- Hf$_{2}$Sc$_{5}$Zr$_{4}$ [C2/m, #12]: DFT-r2SCAN plasma frequency ω$_{p}$ 2.83 eV, Fermi-surface rms average of v$_{F}$ 2.42 ×10⁵ m/s, ρ·λ 15.8 ×10⁻¹⁶ Ω m², minimum plasma energy ħω_p 2.32 eV, highest plasma frequency ω$_{p}$ in any direction 3.55 eV, product of resistivity and electron mean free path along the most favourable axis 10.8 ×10⁻¹⁶ Ω m²
- NiIrSn4 [P4/mmm]: DFT-r2SCAN orbital-resolved DOS at E$_{F}$ for Ni 3d (eV⁻¹ per Ni atom) 0.32, orbital-resolved DOS at E$_{F}$ for Ir 5d (eV⁻¹ per Ir atom) 0.21, orbital-resolved DOS at E$_{F}$ for Sn 5s (eV⁻¹ per Sn atom) 0.062, orbital-resolved DOS at E$_{F}$ for Sn 5p (eV⁻¹ per Sn atom) 0.20